## L12 Pb3Na, after r2SCAN structural relaxation
HSE06 results
⟨vF⟩: 11.6 ×10⁵ m/s

## wurtzite GaN (P63mc), vacancy of Ga, charge -1, spin 1, about Cs symmetry, nucleus: N with 3 Ga at 1.86 to 1.87 Å, 3.48 Å from the atom with the most spin, mean of 2 alike
HSE06 results
principal component of A(¹⁴N) with the smallest absolute value: 2.06 MHz
intermediate-magnitude principal value of the ¹⁴N hyperfine tensor: 2.38 MHz
A(¹⁴N) principal value (largest in magnitude): 6.98 MHz
core contribution to A_iso(¹⁴N): -1.66 MHz

## α-aluminum oxide (R-3c, #167), Ir(Al) center
r²SCAN results
remark: this charge state isn't settled
shortest Ir–O bond length, q = +3: 1.89 Å
off-center displacement of Ir (charge state +3): 0.07 Å
shortest Ir–O bond length, q = +2: 1.93 Å
off-center displacement of Ir (charge state +2): 0.06 Å
shortest Ir–O bond length, q = +1: 1.98 Å
off-center displacement of Ir (charge state +1): 0.05 Å

## interstitial H near the SiO2/Si(110) interface, 7.7 Å into the Si from interface 1, bonded to 2 Si at charge +1, bonded to 1 Si at charge -1, Fermi level at the VBM of Si, against H2 molecules
r²SCAN results
remark: one site in one model; not checked against measurements
formation energy of the +1 charge state: 1.06 eV
formation energy of the 0 charge state: 1.72 eV
formation energy of the -1 charge state: 2.20 eV

## Mg–S pair (neutral atoms, isolated), lowest-energy state found, with respect to the isolated atoms
scalar-relativistic MP2 results
remark: not checked against measurements
potential energy of interaction with the atoms 1.5 Å apart: 5.474 eV
potential energy of interaction with the atoms 1.6 Å apart: 2.436 eV
potential energy of interaction with the atoms 1.8 Å apart: -0.941 eV
potential energy of interaction with the atoms 2 Å apart: -2.152 eV

## a 5-atom Mo cluster on α-cristobalite SiO2(101) with 4.9 NH2 per nm², lowest form found, unreacted with the surface
r²SCAN+rVV10 results
remark: this method missed its lab check; may include a change of the surface itself; rests on an intact structure that is metastable against reacting with the surface; the surface is metastable, as it has a lower form
energy released per atom when isolated adatoms aggregate into the cluster (positive if exothermic): 2.29 eV
E_(N−1) + E1 − EN (adsorbed clusters and isolated adatom): 3.31 eV
ΔE per atom relative to bulk metal: 3.16 eV
average binding energy per atom of the supported cluster, free-atom reference (positive = bound): 2.83 eV
energy to split into supported clusters of 3 and 2 atoms: 3.85 eV

## ZnMe2 adsorbed on fluorinated monoclinic HfO2(-111), with 18.3 F per nm², undissociated, 0.76 molecules/nm²
RPBE-D3//r²SCAN+rVV10 results
remark: not checked against measurements; the surface is metastable, as it has a lower form
electronic adsorption energy ΔE_ads, exothermic negative: -0.39 eV

## β-silicon nitride, (v(Si)–O(i)) defect complex, charge +3, spin 1/2, about C1 symmetry, nucleus: N with 1 N at 1.36 Å and 2 Si at 1.77 to 1.83 Å, 1.36 Å from the atom with the most spin
r²SCAN on HSE06 geometries results
¹⁴N NQCC: 5.78 MHz
∫(ρ↑ − ρ↓) dV over the atom's Voronoi cell: 0.109 electrons